Computed values

Crystal, Case, Method, Remark, log10[uptake rate on Si3N4 / uptake rate on SiO2] at 250 °C, log10[uptake rate on Si3N4 / uptake rate on SiO2] at 350 °C
amorphous Si3N4 with 4.3 NH2 and 4.3 NH per nm² versus amorphous SiO2 with 4.1 OH per nm², "initial uptake of (ethylcyclopentadienyl)(pyrrolyl)ruthenium with no inhibitor, precursor at 10 Pa", transition-state theory on ωB97M-V//r2SCAN+rVV10 (no better than guessing on published processes), "r2SCAN+rVV10 missed its lab check on sticking probabilities; first steps on ideal surfaces, not a film's selectivity; one patch of a glass that a learned potential made; the slab has a lower form; this approach missed its lab check on selectivity; uptake on SiO2 is rough", -9.9, -8.2